TiSiO4 in F-43m
functional: PBEsol
lattice constant a: 7.908 Å
density: 1.880 g/cm³
mean distance to the nearest neighbour: 1.655 Å
shortest distance from Ti to its first shell of neighbours: 1.797 Å
longest distance from Ti to its first shell of neighbours: 1.797 Å

Co8YLuB8 in P-4m2
functional: PBE
lattice constant a: 4.990 Å
lattice constant c: 6.944 Å